Simulation summary

At the PBE level, tetragonal Rb<sub>3</sub>Fe<sub>4</sub>Ge<sub>16</sub> (rubidium iron germanide) (I4/mmm, no. 139) shows a unit-cell edge length a of 6.501 Å and a cell length c of 22.45 Å.
At the LAK level, orthorhombic AlIn<sub>2</sub>P<sub>2</sub>Sb (Imm2, no. 44) (-3% equibiaxial strain in (001), other strain components zero) shows a computed bandgap of 1.20 eV.
At the r2SCAN level, monoclinic Nb<sub>2</sub>AsP (Cc, no. 9) ((001) plane strained biaxially by +1.6%) shows a unit-cell edge length a of 9.763 Å, a unit-cell parameter b of 9.763 Å, a cell length c of 6.209 Å, a density of 7.119 g/cm3, a mean nearest-neighbor separation of 2.570 Å and a shortest center-to-vertex distance in the Nb coordination polyhedron of 2.549 Å.
At the rVV10 level, WSSe (R3m) shows a volume of 19.9 Å³/atom.
At the rev-vdW-DF2 level, VReS4 (P-3m1) (at 0.5 GPa) shows a volume of 16.8 Å³/atom.
According to GFN1-xTB (tight binding), tetragonal Nb<sub>2</sub>S<sub>5</sub> (niobium sulfide) (I4/mmm, no. 139) (remark: without LO-TO splitting) has a top zone-centre optical mode of 483 cm^-1.
According to r²SCAN+D3(BJ), hexagonal NbSSe (P6<sub>3</sub>mc, no. 186) (at p = 1 GPa) has a unit-cell edge length a of 3.381 Å, a cell length c of 12.37 Å, a density of 5.531 g/cm3 and a mean nearest-neighbor separation of 2.506 Å.
According to PBE, trigonal Sn<sub>2</sub>GeSi (P3m1, no. 156) has a lowest zone-centre optic mode frequency (negative when imaginary) of 39.28 cm^-1.